## Ag2SiTe3 (space group Cc), electrons in the conduction band
r2SCAN + spin-orbit coupling results
remark: The undoped crystal's own electrons and holes change the coefficient by 10 μV/K or more up to 10¹⁹ per cm³ at 900 K, and the second set's often at heavier doping and lower temperature too. Those values hang on the gap, and on giving electrons and holes the same relaxation time. r2SCAN usually makes a gap too narrow. HSE06 gives these bands a gap of 0.94 eV
(PF/τ)_max (300 K, abs(S) ≥ 100 μV/K): 1.3 ×10¹⁰ W/(m K² s)

## K2AgTaS4 (space group Fddd), electrons
HSE06 + spin-orbit coupling results
S at carrier concentration 1e+18 cm⁻³ and T = 600 K: -736 uV/K
S at carrier concentration 1e+19 cm⁻³ and T = 600 K: -537 uV/K
S at carrier concentration 1e+20 cm⁻³ and T = 600 K: -340 uV/K
S at carrier concentration 1e+21 cm⁻³ and T = 600 K: -146 uV/K

## antifluorite Li2Se, temperature: 300 K
DFT-r2SCAN results
cubic anharmonicity of the forces at classical thermal amplitudes as a percentage of the harmonic term: 26
100 × τ_4ph⁻¹/τ_total⁻¹ for heat-carrying modes: 9
coherences' conductivity κC as a percentage of total lattice thermal conductivity: 2

## InNbO3 (space group R-3)
r2SCAN+rVV10 results
volume per atom: 16.8 Å³/atom